Calculated properties

r²SCAN run on Ag5Ga7 in C2/m finished: 4d-projected local density of states at the Fermi level per eV per silver atom = 0.061, 4s-projected local density of states at the Fermi level per eV per gallium atom = 0.081, 4p-projected local density of states at the Fermi level per eV per gallium atom = 0.34